Computed values

| Formula | Space group | System | experimental value | Theory | Remark | Result |
|---|---|---|---|---|---|---|
| RbBrCl2 | R-3m, #166 | (0001) in-plane biaxial strain of -2% | - | rMGGAC | doubtful | hole mass (harmonic mean over directions) 2.462 m_e |
| HoInSe2 | R-3m, #166 | - | - | DFT (PBEsol) | - | formation energy -1.2 eV/atom |
| MnCuCo4Sn2 | P4/mmm | +1.5% biaxial strain in the (001) plane | - | PET-OMat-S (machine-learned potential) | - | energy relative to the unstrained cell 1.426 meV/atom; mean in-plane stress, positive in tension 1.251 GPa |
| Bi2InGaC2O2 | P3m1, #156 | - | - | SevenNet-0+D3(BJ) (machine-learned potential) | - | lowest optical phonon at the zone centre (negative if imaginary) -40.46 cm⁻¹ |
| LaIrCoO6 | P312, #149 | at a pressure of 4 GPa | - | optB88-vdW | - | net magnetic moment 0.3 μB/atom |
| FrK2AgAu2Sb2 | C2/m, #12 | - | - | PET-MAD-S 1.6+D3(BJ) (machine-learned potential) | - | shear modulus (Hill average) 11.11 GPa; Young's modulus (Hill average) 28.78 GPa; Poisson's ratio (Hill average) 0.295; longitudinal speed of sound in a polycrystal 2.378 km/s; transverse speed of sound in a polycrystal 1.282 km/s; elastic Debye temperature 134.0 K |
| Li8ZrSnO8 | Amm2, #38 | - | - | evGW@r²SCAN | - | calculated smallest direct gap 6.645 eV |
| C4H10F4GeS2 | P2_1/c, #14 | - | - | r²SCAN+D3(BJ) | - | longest distance from C to its first shell of neighbours 1.090 Å |
| MgLa2CrO6 | R-3, #148 | (0001)-plane biaxial strain: +1.6%, cell clamped out of plane | - | r2SCAN meta-GGA | - | density of states within about 0.2 eV of the Fermi level 0.520 states/eV per atom; spin polarisation near the Fermi level 100 %; largest spin moment on one atom 2.068 μB; energy relative to the unstrained cell 7.153 meV/atom; mean in-plane stress, positive in tension 6.201 GPa |
| SO3 | P2_1/c, #14 | +2.25% shear, axes [001] and [010] | - | r²SCAN+D3(BJ) | - | onset of strong absorption (10 per μm) 7.174 eV; reflectance at 589 nm 6.659 %; refractive index at 589 nm 1.696; extinction coefficient at 589 nm 0.000; refractive index at 193 nm 2.011; extinction coefficient at 193 nm 0.001 |
| VGaO3 | R3c, #161 | cell parameters taken from AlGaO3 | - | HSE06 hybrid DFT | - | calculated band gap 2.7 eV |
| TiTaCo | Fmmm, #69 | (010) in-plane biaxial strain of +1.5% | - | EAM (force field) | - | volume 16 Å³/atom |
| TiSn2S4Se2 | C2/m, #12 | - | - | r²SCAN+rVV10 | doubtful: the gap is so narrow that the bands may be inverted | hole mass (harmonic mean over directions) 0.404 m_e |
| Co4ZnIn3 | P4/mmm, #123 | - | - | PET-OMat-S (machine-learned potential) | - | elastic constant C44 81.80 GPa; Poisson's ratio (Hill average) 0.312; longitudinal speed of sound in a polycrystal 4.698 km/s; transverse speed of sound in a polycrystal 2.454 km/s; elastic Debye temperature 336.1 K |
| Sb2S3 | R-3c, #167 | - | Sb2S3 (Pnma): formation enthalpy -36 kcal/mol, or -0.312 eV/atom (298 K) | r²SCAN-L | - | formation energy -0.2 eV/atom |
| Rh4Cu2In2BC | I4/mmm | +2.25% shear strain between [110] and [001] | - | HSE06 hybrid DFT | - | density of states within about 0.2 eV of the Fermi level 0.184 states/eV per atom; energy relative to the unstrained cell 0.659 meV/atom; shear stress 0.711 GPa |